According to PBEsol+SOC, V2Lu (P6/mmm, hexagonal) has a theoretical band-gap energy of 0.00 eV.